DFT results

When B-Nb$_{2}$O$_{5}$ (+2% axial strain along [010] at fixed cross-section) is calculated with PBE, the CBM effective mass is 1.13 m₀. Experiment gives unstrained Nb2O5 (phase not stated) an electron mass of 3 m_e (density-of-states).
We ran LDA on HfWO$_{5}$ (space group Pmc2$_{1}$) (lattice fixed to that of TiWO$_{5}$) and found that its CBM effective mass is 0.92 m₀.
We ran LDA on SnSSe (space group P$\bar{3}$m1) (+0.5% isotropic strain within the (0001) plane) and found that its CBM effective mass is 0.30 m₀.
When TiSiO$_{4}$ (space group P6$_{3}$) is calculated with PBE, the CBM effective mass is 2.82 m₀.